Simulation summary

1. oxygen vacancy with incorporated chlorine near the interface between amorphous HfO2 and the amorphous SiO2 beneath it, distance from interface 1 into the amorphous HfO2: 2.7 Å: HISS (remark: one site in one model; involves a charge at which the stack's own anions bond to each other; the same calculation in HSE06 missed its lab check) ε(+3/+1) − E_VBM, a-HfO2 1.23 eV